Computed values

With r2SCAN, we obtain for rhombohedral BaPt2Cu (space group #160) an avg. Im ε_inter for λ from 800 to 2500 nm of 15.
With r2SCAN, we obtain for BaAg2BS4 (space group I-42m) an avg. Im ε_inter for λ from 800 to 2500 nm of 8.0.